Simulation summary

Q: What does HSE06+D3 give for a sheet of MgI2 (space group P3m1) (1 layer)?
A: The energy of cleavage is 0.1 J/m2.

Q: What does r2SCAN meta-GGA give for a neutral oxygen interstitial in SnSi$_{7}$Ge$_{8}$ (space group P3m1) (32-atom cell)?
A: The maximum host-atom displacement is 0.423 Å.